DFT results

orthorhombic Sc2VN3 [Immm, No. 71]
functional: PBEsol
calculated energy gap: 0.0 eV

Cs2(H3PO4)(SeO4) [P21/c]
functional: GW (G0W0 from r2SCAN)
calculated energy gap: 8.3 eV

orthorhombic NiMo2O6 [Pbcn, No. 60]
functional: HSE06
calculated energy gap: 1.3 eV

monoclinic YScHfO5 [Cc, No. 9]
functional: r²SCAN
calculated energy gap: 3.2 eV

monoclinic Tm2GeTe4 [Pc, No. 7]
functional: r2SCAN+rVV10
remark: 4f levels left out
calculated energy gap: 0.8 eV

tetragonal MgMo2O4 [I-4m2, No. 119]
functional: HSE06
calculated energy gap: 1.9 eV

monoclinic Y2Mg3As2P2 [Pm, No. 6]
functional: HSE06
calculated energy gap: 1.3 eV

hexagonal La3CuSiS7 [P63, No. 173]
functional: rev-vdW-DF2
calculated energy gap: 1.7 eV

CoNiIn3 [C222]
functional: r²SCAN
calculated energy gap: 0.0 eV

orthorhombic ZnGaSe2 [Pmn21, No. 31]
functional: r2SCAN+rVV10
calculated energy gap: 1.0 eV

rhombohedral BaZrSnO5 [R-3m, No. 166]
functional: r²SCAN
calculated energy gap: 2.0 eV

BaLa3Mn4O12 [I4/mmm]
functional: r²SCAN
calculated energy gap: 0.0 eV

trigonal Sb2B3N3Te3 [P321, No. 150]
functional: r²SCAN
calculated energy gap: 0.8 eV

trigonal CuCrTiO4 [P31m, No. 157]
functional: r2SCAN+U
calculated energy gap: 1.2 eV

Ni3Fe2CrO7F [Imma]
functional: r2SCAN+U
calculated energy gap: 2.5 eV

CsGa3Te8Cl12 [Pm], start: HSE06
functional: GW (G0W0 from HSE06)
calculated energy gap: 2.2 eV

monoclinic Ru6W4O27 [C2/m, No. 12]
functional: r2SCAN+U
calculated energy gap: 0.0 eV

monoclinic sodium tetrahydridogallate (NaGaH4) [P21/c, No. 14]
functional: r2SCANh
calculated energy gap: 2.9 eV

SmTaON2 [Pnma]
functional: HSE06
remark: 4f levels left out
calculated energy gap: 1.8 eV

monoclinic BiNi3O6 [Pc, No. 7]
functional: r2SCAN+U+rVV10
calculated energy gap: 0.4 eV

hexagonal SrP [P-62m, No. 189]
functional: HSE06
calculated energy gap: 1.1 eV

orthorhombic Si2CO2 [Cmc21, No. 36]
functional: r2SCAN+rVV10
calculated energy gap: 3.8 eV

triclinic CaAl2TaS6 [P1, No. 1]
functional: r²SCAN
calculated energy gap: 0.0 eV

cubic TiTa2Mn [F-43m, No. 216]
functional: r²SCAN
calculated energy gap: 0.0 eV

tetragonal Cu2FeGaTe4 [I-42m, No. 121]
functional: HSE06
calculated energy gap: 0.0 eV

trigonal Mg2Ga2S5 [P-3m1, No. 164]
functional: HSE06
calculated energy gap: 2.4 eV

trigonal Mn3N4 [P-3m1, No. 164]
functional: HSE06
calculated energy gap: 0.0 eV

monoclinic zirconium(IV) oxide [P21/c, No. 14]
functional: HSE06
calculated energy gap: 5.2 eV
expt.: band gap = 5.83 eV (monoclinic, direct)

Cs2HgMnCl6 [I4/mmm]
functional: HSE06
calculated energy gap: 2.1 eV

tetragonal ordered Hg0.5Zn0.5F2 [I41/a, No. 88]
functional: GW (G0W0 from HSE06)
calculated energy gap: 5.8 eV

Cs12GaGe4NbS18 [Cm]
functional: HSE06
calculated energy gap: 1.6 eV

TiTa7Fe4Ir6Sn8 [Pmm2]
functional: r²SCAN
calculated energy gap: 0.0 eV